When VNaK2O4 [P2_1/m, #11] is calculated with DFT-r2SCAN, the high-frequency relative permittivity is 2.68, the lowest optical phonon frequency is 51 cm^-1, the wavenumber of the highest vibrational mode at the Brillouin zone center with TO–LO splitting is 917 cm^-1 and the Pekar factor 1/ε∞ − 1/ε_0 is 0.257.